Simulation summary

| Compound | Space group | System | measured | Functional | Remark | Electron affinity [eV] |
|---|---|---|---|---|---|---|
| InAlPAs | R3m | (11-20) surface, 10.3 Å film | - | DFT (PBE) | - | 4.2 |
| monoclinic Cu₃In₂YO₆(010) surface | C2/m | 10.1 Å film | - | DFT (PBEsol) | - | 3.8 |
| orthorhombic Al₂YN₃(110) surface | Cmc2₁ | 10.0 Å film | - | DFT-LDA | - | 1.9 |
| orthorhombic boron nitride (BN) | Fmm2 | freestanding sheet, 4 layers | BN (cubic, F-43m): electron affinity -0.3 eV | HSE06 hybrid DFT | - | 1.5 |
| Al₃Se₂S | - | freestanding sheet | - | HSE06@PBE | - | 3.6 |
| wurtzite GaAs | P63mc | (11-20) surface, 12.0 Å film | GaAs (F-43m): electron affinity 4.07 eV (300 K) | HSE06@PBE | - | 3.6 |
| GaVC2 | P63mc | (11-20) surface, 6.6 Å film | - | PW91 | - | 4.1 |
| tetragonal CdBaPF(100) surface | P4/nmm | 8.7 Å film | - | r²SCAN+D3(BJ) | - | 2.3 |
| monoclinic aluminum orthophosphate (AlPO₄) | P2₁ | (001) face, 9.0 Å film | - | PBE0@PBE | - | 3.1 |
| rhombohedral BiSbSe₃ | R3m | freestanding sheet, 3 layers | - | PBE+D3(BJ) | doubtful | 5.1 |
| hexagonal ordered Sn₀.₅Ge₀.₅(11-20) surface | P6₃mc | 4.3 Å film, hydrogen-capped | - | PW91 | - | 2.9 |
| rhombohedral SnGeSeTe(11-20) surface | R3m | 6.3 Å film | - | DFT-LDA | - | 4.4 |
| B1 magnesia(110) surface | - | 6.0 Å film | MgO (Fm-3m): electron affinity 1 eV | r2SCAN meta-GGA | - | 2.4 |
| LaBiO2I2 | P4mm | sheet, 2 layers | - | HSE06@PBE | doubtful | 5.0 |
| monoclinic Ga₃P₂As(010) surface | Cm | 17.5 Å film | - | r2SCAN meta-GGA | - | 4.1 |
| trigonal Cd₃S₂Se(11-20) surface | P-3m1 | 3.9 Å film | - | DFT (PBEsol) | - | 4.3 |